Calculated properties

Within HSE06-D3(BJ)//r2SCAN+rVV10, the reaction C3H8(g) → CH(CH3)2* + H* (dissociative adsorption; CH(CH3)2 goes to the Al rest atom and H to the Al adatom) at an adatom and the nearest rest atom (bare Al and bare Al) on clean AlN(0001)-2×2 with Al adatoms (1.00 nm² cell) (remark: r2SCAN+rVV10 missed its lab check on barriers) is found to have a ΔE‡ (from the adsorbed state) of 0.98 eV, a transition state energy with respect to the isolated reactants of 0.62 eV, a reverse activation barrier E_a(rev) of 1.31 eV and an effective energy barrier (largest climb from any state to any later state on the path) of 0.98 eV.
Within optB88-vdW//r2SCAN+rVV10, the reaction [C4H7O]* + HfI4 → I* + [C4H7O]HfI3* at a full inhibitor layer of butanal (bound by butanal → C4H7O* + ½ H2; 3.8 per nm²) on bare Ru(0001) (1.57 nm² cell) (remark: not checked against measurements) is found to have a reaction energy to the adsorbed products, relative to the separated reactants of -1.68 eV.
Within RPBE at r2SCAN's lattice, O on N's site next to a vacancy of Si in Si2N2O (space group Cmc21) (charge -3, C1 symmetry) is found to have an average distance between the defect O atom and 2 neighboring Si atoms of 1.614 Å.
Within PBEsol, amorphous Cu80P20 (melt-quenched) (remark: a learned potential made the glass) is found to have a characteristic distance from P to its nearest P neighbour of 3.55 Å, a typical nearest-neighbour distance from P to Cu of 2.26 Å and a characteristic distance from Cu to its nearest Cu neighbour of 2.45 Å.
Within CCSD(T)//ωB97X-D3(BJ), dissociative electron attachment to gas-phase TiF2Cl2 yielding TiFCl2⁻ + F (remark: not checked against measurements; a large triples correction) is found to have a thermochemical reaction threshold ΔE(0 K) of 3.92 eV.
Within B3LYP-D4/C-PCM with no outer waters, [Fe(OH)2(H2O)3] in water (distorted trigonal bipyramidal, quintet) is found to have a bond length R(Fe–OH) of 1.947 Å, a r_min(Fe–O_water) of 2.182 Å and a longest Fe–OH2 bond length of 2.299 Å.
the aqueous oxidation of the Si-Si bond of SiH(OH)-SiH2 in the ring SiH(OH)(SiH2)4 (a cluster model of amorphous silicon) by H2O2 (3 more waters included explicitly, 1 mol dm⁻³ etchant, oxidation proceeds stepwise) was studied in ωB97M-V/SMD//B3LYP-D4 (remark: this method missed its lab check), where its electronic energy of the reactant complex relative to the isolated reactants equals -39.6 kJ mol⁻¹, its TS1 electronic energy relative to infinitely separated reactants (Si-O bond forming, 3 H transfers) equals 26.6 kJ mol⁻¹, its ΔE_el(separated reactants → intermediate adduct) equals 10.5 kJ mol⁻¹, its electronic energy of the second transition state relative to the separated reactants (Si-O forms, Si-Si breaks, O-O breaks and H transfer) equals 32.2 kJ/mol and its electronic energy of the post-reactive complex measured from the reactants at infinite separation equals -573.6 kJ mol⁻¹.
Within r²SCAN, O_i in amorphous InGaZnO4 generated with a cooling rate of 270 K/ps (charge -2, as an oxide ion, with O bonded to Ga at 2.08 Å, Zn at 2.11 Å, In at 2.19 Å, In at 2.23 Å) (remark: a learned potential made the glass) is found to have a harmonic frequency of the defect's highest localized mode with the host clamped of 474 cm⁻¹ and a QTAIM charge of that O atom of -1.31 e.